compound, symmetry, case, functional, remark, result
α-cristobalite SiO₂(101) with 4.9 single Si-OH groups per nm², -, "reaction O-Si(nPr)(OMe)2* + H2O + H2O → O-Si(nPr)(OH)(OMe)* + MeOH + H2O (co-reactant's ligand exchange; following O-H* + Si(nPr)(OMe)3 → O-Si(nPr)(OMe)2* + MeOH; the grafted Si is bonded to one O of the surface), surface cell area 1.63 nm²", transition-state theory on RPBE//r2SCAN+rVV10, r2SCAN+rVV10 missed its lab check on barriers, "log10 of the rate constant of crossing the barrier in s⁻¹ (from the adsorbed state, 100 °C) -9.7; log10 of the rate constant of crossing the barrier in s⁻¹ (from the adsorbed state, 200 °C) -5.3; log10 of the rate constant of crossing the barrier in s⁻¹ (from the adsorbed state, 300 °C) -2.4; log10 of the rate constant of crossing the barrier in s⁻¹ (from the adsorbed state, 400 °C) -0.3"
gaseous PMe2(iBu), -, -, PBE0-D3(BJ), -, dipole moment 1.22 D; HOMO energy -6.26 eV; calculated HOMO-LUMO gap 6.09 eV; zero-point energy 519.3 kJ/mol; standard entropy at 298 K 413 J/(mol K); harmonic wavenumber of the strongest infrared band 3036 cm-1
HfO₂, Pca2₁, "O vacancy (VO), O sublattice position coordinated by 4 Hf atoms, mean separation 2.18 Å, total spin magnetization 0 μB (charge state +2), 1 μB (charge state +1), metastable state of the +1 defect", HSE06 hybrid DFT, "such barriers missed their lab check, and real ones can be far lower", Marcus capture barrier (electron capture at charge +2) 0.14 eV; classical capture barrier from the configuration-coordinate curves (hole capture at charge +1) 1.47 eV; Marcus capture barrier (hole capture at charge +1) 0.93 eV
S substituting for Ni at the Σ3 (111)[1-10] symmetric tilt boundary in fluorite NiSi₂, -, "Ni substitutional site, 0.4 Å off the boundary plane, 1 solute/0.88 nm²", r2SCAN meta-GGA, not checked against measurements; the solute relaxes over 1 Å off that site, segregation energy from a substitutional site in bulk NiSi2 (negative if bound) -2.46 eV
Al(CH₃)₂Cl adsorbed on the Mo (111) facet, -, -, rev-vdW-DF2, -, zero-point energy change on adsorption -0.01 eV; net Bader charge on the adsorbate -0.35 e; work function change on adsorption (one adsorbate per 1.2 nm²) -0.24 eV; highest harmonic wavenumber of the adsorbate 2986 cm-1
adsorbate-free Ge(001)-(2×1), -, "reaction SiH3CH3(g) → SiH2CH3* + H* (dissociative adsorption; SiH2CH3 goes to the Ga atom and H to the Ge atom) at the two atoms of one dimer (bare Ge and bare Ga), surface cell area 2.56 nm²", HSE06-D3(BJ)//r2SCAN+rVV10, not checked against measurements, "adsorption energy before reaction (negative if bound) -0.59 eV; reaction energy (from the separated reactants to the product, at the best site found) -1.15 eV"
organosilicate glass (SiCOH) with CH3/Si = 1/3 (Si₃₀C₁₀O₅₅H₃₀ model), -, "reaction Si-CH3 + H2O → Si-OH + CH4 of one molecule with one Si-CH3 bond, single site chosen for a low-energy product: bond length 1.83 Å, Si under attack with 3 O and 1 C neighbors, departing C with 3 H and 1 Si neighbors and angles to the bond of 109°, 112° and 113°", r2SCAN+rVV10, not checked against measurements; the glass is a bond-switching model, energy of the molecule beside the bond before it reacts (relative to the free gas and the empty glass) -0.07 eV
pristine am-InGaZnO₄ surface, -, "C atom (bonded to 3 H and C; C-C 1.53 Å; one of 3 alike) of intact adsorbed SiH3(NiPr2), surface coverage 0.86 nm⁻²", r2SCAN on r2SCAN+rVV10 geometries, "one small patch, and a learned potential made the glass; partly dissociated, with a bond stretched by over 18%; at best metastable, as a reacted form is lower; a bond of the surface opens", "Bader charge of C (ground state) 0.04 e; Bader charge of C (with the core hole, counting its charge) -1.10 e; adsorbate's gain of Bader electrons with the core hole (which overstates the charge transfer) 0.16; range of the initial-state C 1s shifts over the like atoms (highest less lowest) 0.26 eV"
third intermediate in the aqueous cleavage of the Si-N bond of SiF3-N(SiH3)2 (a cluster model of silicon nitride) by HF, -, "3 further explicit waters, etchant at 1 mol/L, associative path; at this point: adduct", B3LYP-D4/C-PCM, -, Si-N distance (bond to the leaving group) 2.015 Å; Si-O distance (new bond) 1.837 Å; angle between the new bond and the bond to the leaving group 86 degrees
gaseous Hf(OSi(OSiH3)3)Cl3, -, -, ωB97X-D3(BJ), -, dipole moment 1.79 D
dissociative electron attachment to gas-phase SiH(OSiH₃) yielding H⁻ and Si(OSiH₃), -, -, CCSD(T)//ωB97X-D3(BJ), not checked against measurements, thermochemical threshold energy at 0 K 2.43 eV
dissociative electron capture by ZrH yielding Zr⁻ + H in the gas phase, -, -, B2GP-PLYP-D3(BJ)//ωB97X-D3(BJ), not checked against measurements; a ground state's spin is unsure; an atom's spin-orbit lowering may be too small, thermochemical threshold energy at 0 K 2.19 eV
"indium zinc oxide (amorphous, 1 In per 1 Zn)", -, "Zn atom (bonded to 4 O; 2.97 Å from the defect) at an O vacancy holding one H (charge -1; as H on metal; the missing O was bonded to 3 In and 1 Zn; nearest metals In at 1.7 Å, In at 2.3 Å, In at 2.5 Å, In at 2.5 Å and Zn at 3.5 Å)", r2SCAN meta-GGA, "such values missed their lab check; a learned potential made the glass; it may ionize in a larger cell; metals trap two of the electrons, and in HSE06 such forms are almost never as stable as charge +1; the sign means little, as η is near 1", quadrupole coupling C_Q of ⁶⁷Zn 15.5 MHz; field-gradient asymmetry η 1
reaction Cu(hfac)(cod)* → Cu(cod)* + hfac* on Cu(111), -, "cod: 1,5-cyclooctadiene, hfac: hexafluoroacetylacetonate", harmonic transition-state theory on rev-vdW-DF2, this method missed its lab check on barriers; no saddle was found on the path, log10 of the forward rate constant in s⁻¹ (200 °C) 12.7; log10 of the forward rate constant in s⁻¹ (300 °C) 12.9; log10 of the forward rate constant in s⁻¹ (400 °C) 13.0; log10 of the reaction probability per collision from the gas (300 °C) 0.0
SiCl4 adsorbed on Si-terminated tetragonal WSi2(112), -, -, r2SCAN+rVV10//rev-vdW-DF2, the same calculation in rev-vdW-DF2 missed its lab check, "adsorption energy (negative if bound) -0.43 eV; formation energy (against HCl(g), SiH4(g) and H2(g)) -3.75 eV"
CoSi, P213, "randomly placed Co vacancies, 3.1 per 100 lattice sites, or 6% of the Co sites", DFT (PBEsol), -, "root-mean-square displacement of the atoms from their lattice sites 0.04 Å; largest principal strain against the perfect crystal at equal volume (in any cell, uncertain by up to 2 points) 0.1 %"
F atom loss from gaseous (CF₃)₂CHOH to form CF₃CH(CF₂)OH, -, parent molecule: hexafluoroisopropanol, CCSD(T)//ωB97X-D3(BJ), not checked against measurements, bond dissociation energy at 0 K 5.35 eV
RhZn₁₃, C2/m, "structure relaxed with r2SCAN, axes chosen so that a > b > c", LAK, -, "product ρλ of resistivity and mean free path (constant mean free path, from the conductivity's mean over directions) 16.2 ×10⁻¹⁶ Ω m²"
substitutional I at the Ti site 2.8 Å below the Si/Ti-terminated C54-TiSi₂(131) surface, -, "lattice parameters a < b < c, I moves off the lattice site on relaxation", BEEF-vdW on rescaled rev-vdW-DF2 geometries, "the same calculation in rev-vdW-DF2 missed its lab check on pure metals; a host atom moved far off its site; metastable, as a structure with a displaced host atom lies over 1 eV lower", "substitution energy (I taken from gaseous HI minus ½ H2, Ti returned to solid Ti) 6.15 eV"
an adlayer of MoCp on Mo/Si-terminated tetragonal MoSi2(110), -, 1.61 nm² cell, rev-vdW-DF2, "at best metastable in rev-vdW-DF2; a forced packing, past saturation; lies above a mixture of thinner and denser layers in rev-vdW-DF2", work function (5.0 per nm²) 3.53 eV; mean Bader charge per adsorbate (5.0 per nm²) 0.03 e
θ-Al₂O₃, C2/m, "interstitial W diffusion, path: the lowest for long-range travel along one line, charge +2", HSE06 hybrid DFT, a rival form or path lies close; not checked against measurements, migration volume (positive if pressure raises the barrier) -2.4 Å³
wurtzite-structure GaN containing 8.33 at.% magnesium and 8.33 at.% germanium relative to total cations, -, "zero external stress, random alloy modelled by one Ga₄₀Mg₄Ge₄N₄₈ SQS", DFT (PBEsol), not checked against measurements, lattice constant a 3.193 Å; lattice constant c 5.196 Å
amorphous TiO₂ with 4.1 OH/nm², -, "MoO2Cl2 adsorbed on a full inhibitor layer of butanethiol (bound by BuSH + OH* → C4H9S* + H2O; 2.7 per nm²), 1.46 nm² surface unit cell", transition-state theory on r2SCAN+rVV10, not checked against measurements; one patch of a glass that a learned potential made; with estimated vibrations, Arrhenius activation energy of molecular desorption (400 °C) 1.30 eV; log10 of the prefactor of molecular desorption in s⁻¹ (400 °C) 17.9; log10 of the rate constant of molecular desorption in s⁻¹ (250 °C) 5.4; log10 of the rate constant of molecular desorption in s⁻¹ (400 °C) 8.2; log10 of the rate constant of molecular desorption in s⁻¹ (550 °C) 9.9
gas-phase dissociative attachment (e + SeO(OH) → OH⁻ + SeO), -, -, PBE0-D3(BJ)//ωB97X-D3(BJ), not checked against measurements, thermochemical threshold energy at 0 K 0.97 eV